DFT results

| crystal | system | method | remark | mean bond length of N bound to 4 cations (inside the film) [Å] | mean Bader charge of N bound to 4 cations (inside the film) [e] |
|---|---|---|---|---|---|
| t-HfO₂ (112) slab in vacuum (P42/nmc, 8 cation layers) | indices referred to a 3.6 × 3.6 × 5.2 Å cell, 1 × (2 N substituting for 3 O) per 36 Å² surface cell on each side | r2SCAN+rVV10 | not checked against measurements; the film left that phase as it relaxed, and what it became depends on the search | 2.14 | -1.67 |